Calculated properties

We ran hybrid DFT (HSE06) on interstitial Cr in diamond cubic Si (Fd-3m) (charge +1, spin 5/2, about Td symmetry, nucleus: Si with 4 Si at 2.33 to 2.35 Å, 4.8 Å from the atom with the most spin, mean of 4 alike) (remark: the isotropic part lacks core polarization) and found that its weakest principal silicon-29 hyperfine coupling is -3.16 MHz, its ²⁹Si hyperfine parameter A2 (principal values ordered by magnitude) is -3.16 MHz and its largest-magnitude principal value of the ²⁹Si hyperfine tensor is -3.80 MHz.
When the aluminum–copper complex (Al_Si–Cuᵢ) in α-quartz O₂Si (charge -1, spin 1/2, about C2 symmetry, nucleus: Si with 4 O at 1.65 to 1.72 Å and 1 Cu at 2.30 Å, 2.3 Å from the atom with the most spin) is calculated with hybrid DFT (HSE06) (remark: this charge is never the stable one; the isotropic part lacks core polarization), the weakest principal silicon-29 hyperfine coupling is -310 MHz, the ²⁹Si hyperfine parameter A2 (principal values ordered by magnitude) is -316 MHz and the largest-magnitude principal value of the ²⁹Si hyperfine tensor is -380 MHz.
We ran hybrid DFT (HSE06) on the oxygen–oxygen complex (O_C–Oᵢ) in 4H-CSi (4H polytype, charge +1, spin 1/2, on the hexagonal site of C, about Cs symmetry, nucleus: Si with 4 C at 1.86 to 1.89 Å, 2.97 Å from the atom with the most spin, mean of 2 alike) (remark: this charge is never the stable one; the isotropic part lacks core polarization) and found that its weakest principal silicon-29 hyperfine coupling is -25.2 MHz, its ²⁹Si hyperfine parameter A2 (principal values ordered by magnitude) is -25.8 MHz and its largest-magnitude principal value of the ²⁹Si hyperfine tensor is -29.7 MHz.
We ran hybrid DFT (HSE06) on a manganese-on-silicon substitution in beta-N₄Si₃ (P6₃/m) (charge +1, spin 1, about Cs symmetry, nucleus: Si with 4 N at 1.72 to 1.76 Å, 3.09 Å from the atom with the most spin, mean of 2 alike) (remark: the isotropic part lacks core polarization) and found that its weakest principal silicon-29 hyperfine coupling is -6.00 MHz, its ²⁹Si hyperfine parameter A2 (principal values ordered by magnitude) is -6.20 MHz and its largest-magnitude principal value of the ²⁹Si hyperfine tensor is -8.82 MHz.